{"compound": "Fe", "space_group": "I4/mmm, tetragonal", "method": "AM05", "net spin moment [μB per atom]": 0.00, "measured": "Fe (bct, I4/mmm): saturation moment per atom 2.2 μB (40 K, 0.8 nm film on MgO(001), Au capped, polarised neutron reflection)"}